| Crystal | Space group | Functional | ΔE_f [eV/atom] |
|---|---|---|---|
| rhombohedral NaBa3IrO6 | R-3c, no. 167 | DFT (r2SCAN) | -2.25 |